Within transition-state theory on HSE06-D3(BJ)//r2SCAN+rVV10, the reaction Sn-O-H* + Sn(NMe2)4 → Sn-O-Sn(NMe2)3* + HNMe2 (next cycle's ligand exchange; following O-H* + SnCl4 → O-SnCl3* + HCl and then O-SnCl3* + H2O → O-SnCl2(OH)* + HCl and then O-SnCl2(OH)* + H2O → O-SnCl(OH)2* + HCl and then O-SnCl(OH)2* + H2O → O-Sn(OH)3* + HCl; the grafted Sn is bonded to one O and one OH of the surface) on α-cristobalite SiO₂(101) surface with 4.9 single silanol groups/nm² (periodic cell with a 1.63 nm² cross section) (remark: r2SCAN+rVV10 missed its lab check on barriers; a barrierless path may exist; the products lie above the transition state; the starting surface has a lower form) is found to have a common logarithm of the rate coefficient in s⁻¹ for reaction from the adsorbed state at T = 100 °C of 11.2, a common logarithm of the rate coefficient in s⁻¹ for reaction from the adsorbed state at T = 200 °C of 11.7, a common logarithm of the rate coefficient in s⁻¹ for reaction from the adsorbed state at T = 300 °C of 12.0 and a common logarithm of the rate coefficient in s⁻¹ for reaction from the adsorbed state at T = 400 °C of 12.2.